{"compound": "TaSnSe4", "space_group": "C2/m", "system": "atomically thin sheet, 1 monolayer", "method": "PBE+D3(BJ)", "DOS within ~0.2 eV of EF [states/eV per atom]": 0.280}
{"compound": "ZrNbCN", "space_group": "R3m", "method": "rev-vdW-DF2", "DOS within ~0.2 eV of EF [states/eV per atom]": 0.326, "average Fermi velocity [10⁵ m/s]": 6.830}
{"compound": "ZrN", "space_group": "P63/mmc", "system": "(10-10) surface, 5.5 Å film", "method": "r2SCAN", "DOS within ~0.2 eV of EF [states/eV per atom]": 0.307}
{"compound": "L1₂-ordered AgPt3", "system": "(111) surface plane, 6.8 Å thick layer", "method": "PBEsol", "DOS within ~0.2 eV of EF [states/eV per atom]": 1.135}
{"compound": "HfWC", "system": "(11-20) film, about 8 Å thick, with Ta for the outermost Hf", "method": "r2SCAN", "DOS within ~0.2 eV of EF [states/eV per atom]": 0.507}
{"compound": "AgCuSn", "space_group": "I4/mmm", "method": "PBEsol", "DOS within ~0.2 eV of EF [states/eV per atom]": 0.338}
{"compound": "Co2NiSi6", "space_group": "I4/mmm", "method": "r²SCAN+rVV10", "DOS within ~0.2 eV of EF [states/eV per atom]": 0.232}
{"compound": "TiAu", "system": "slab model of the (110) surface, ~7 Å thick", "method": "PBE", "DOS within ~0.2 eV of EF [states/eV per atom]": 1.010, "spin polarisation of the electronic states near the Fermi level [%]": 30.67, "largest local magnetic moment (spin contribution) [μB]": 0.747}
{"compound": "Al2Cu", "system": "slab model of the (001) surface, ≈13-Å-thick layer, film plane {111} in the underlying cubic frame, outermost Cu exchanged for Rh", "method": "PBEsol", "DOS within ~0.2 eV of EF [states/eV per atom]": 0.397}
{"compound": "HfZr2NbN4", "space_group": "P-6m2", "system": "(11-20) surface plane, 7.7 Å thick layer", "method": "PBEsol", "DOS within ~0.2 eV of EF [states/eV per atom]": 0.595}
{"compound": "o-zirconium ruthenium phosphide", "system": "(010) surface plane, 3.9 Å thick layer", "method": "r2SCAN", "DOS within ~0.2 eV of EF [states/eV per atom]": 0.711}
{"compound": "HfZrN2", "space_group": "I4_1/amd", "method": "PBE", "DOS within ~0.2 eV of EF [states/eV per atom]": 0.311}
{"compound": "Hf4CN3", "space_group": "C2/m", "method": "r2SCAN", "DOS within ~0.2 eV of EF [states/eV per atom]": 0.259}
{"compound": "FeSi-type chromium monosilicide", "system": "(001) surface plane, 4.5 Å thick layer", "method": "r2SCAN", "remark": "doubtful", "DOS within ~0.2 eV of EF [states/eV per atom]": 0.482}
{"compound": "Hf2Ti7", "space_group": "Amm2", "system": "(010) surface plane, 13.6 Å thick layer", "method": "LDA", "DOS within ~0.2 eV of EF [states/eV per atom]": 1.387}
{"compound": "molybdenum", "system": "(111) surface plane, 12.8 Å thick layer", "method": "PBEsol", "DOS within ~0.2 eV of EF [states/eV per atom]": 0.860}